Computed values

crystal & symmetry & system & theory & remark & result \\
\hline
reaction Rh(PF3)* → Rh* + PF3* on Al/Rh-terminated RhAl(110) precovered with 11.9 Al per nm² & - & 1.01 nm² of surface per periodic cell & optB88-vdW//rev-vdW-DF2 & this method puts whole depositions too far uphill & reaction energy with each species adsorbed separately 0.44 eV \\
ordered ZnSe₀.₂₅S₀.₇₅ & P4̄3m, No. 215 & boron incorporated on the sulfur sublattice (B_S), alloy with ordered site occupancies & HSE06 & a charge may not be stable; an unsure finite-size correction; the host's gap may be too narrow & charge-state transition level (3+/5+) referenced to the VBM 0.21 eV; charge-state transition level (3+/5+) under the CBM 2.82 eV \\
amorphous InZnO_x (In/Zn = 1/5) & - & O atom (of a hydroxyl; neighbours Zn at 1.99 Å (which has 4 O), Zn at 2.07 Å (4 O), In at 2.17 Å (5 O); H at 1.022 Å; 1.02 Å from the defect) at interstitial H (charge +1; as a hydroxyl; nearest metals Zn at 2.4 Å, Zn at 2.5 Å, Zn at 2.5 Å, Zn at 2.6 Å and In at 2.7 Å), broadened by 1 eV, energy scale aligned to the experimental peak of ZnO & r2SCAN with a full core hole & not checked against measurements; a learned potential made the glass & absolute height of the 1st of 3 peaks in the oxygen K-edge absorption spectrum 0.86 Mb; maximum cross-section σ_max of O K-edge absorption peak 2 of 3 1.58 Mb; peak absorption cross section σ_peak at the oxygen K edge (3rd peak out of 3) 0.51 Mb \\
cubic Sc₂O₃ & - & scandium vacancy (V_Sc), 6-coordinate Sc site, mean Sc–O bond length 2.12 Å, spin-only moments 1 μB (charge 0) and 0 μB (charge -1) & HSE06 + one-dimensional multiphonon theory & one charge is never the lowest (negative U); from an extrapolated curve; near or past the s-wave limit, so it only shows fast capture; such values missed their lab check badly, and real capture can be far faster & direct nonradiative multiphonon hole capture cross section at T = 300 K, initial charge state -1 2.1e-14 cm²; direct nonradiative multiphonon hole capture cross section at T = 150 K, initial charge state -1 3.3e-14 cm²; direct nonradiative multiphonon hole capture cross section at T = 450 K, initial charge state -1 1.8e-14 cm²; hole trapping coefficient at 300 K via direct multiphonon emission, trap charge state -1 prior to capture 9.4e-08 cm³/s; local Arrhenius activation energy of the cross-section for capturing a hole at charge -1, near 300 K -0.01 eV \\
C & Fd3̄m, No. 227 & vacancy–tin defect pair (V_C–Sn_C), net magnetization 1 μB (q = -1), 0 μB (q = -2) & HSE06 & - & charge-state transition level (2-/-) referenced to the VBM 3.09 eV; charge-state transition level (2-/-) under the CBM 2.20 eV \\
pair of neutral Hf and Hg atoms in vacuum & - & lowest state found, E(AB) − E(A) − E(B) & scalar-relativistic Hartree-Fock & not checked against measurements & pair interaction energy at an interatomic distance of 1 Å 316.3 eV \\
MoO₂Br₂(a) → MoO₂Br(a) + Br(a) on Si-terminated t-MoSi₂(112) predosed to a coverage of 8.1 Cl atoms/nm² & - & 1.24 nm² of surface per periodic cell & rev-vdW-DF2 & this method missed its lab check on clean surfaces' barriers; the layer has a lower arrangement that the search missed; the barrier may be far too high, as the path may not begin at the reactant's lowest pose; the saddle has no imaginary mode on a rigid slab; the surface itself rearranges; the layer rearranges into a higher form than its reference, and a lower one may exist; may include a further rebuilding of the surface; it binds differently on the clean surface & change in transition-state energy from the clean surface, with both energies relative to the gas 3.62 eV \\
α-quartz SiO2(10-10) with 7.6 vicinal silanols per nm² & - & etch step (*O)SiF3 + HF(g) → *OH + SiF4(g) (HF breaking the last Si-O back bond; once the site has reacted with 2 HF), 1.31 nm² cell & HSE06-D3(BJ)//r2SCAN+rVV10 with a ωB97M-V cluster correction & not checked against measurements & energy change on adsorption of the intact reactant (negative if bound) -0.57 eV; ΣE(isolated products) − ΣE(isolated reactants) -0.21 eV; reaction energy ΔEr (free reactants to adsorbed products, desorption excluded) -0.53 eV; desorption energy of the gas-phase product 0.32 eV \\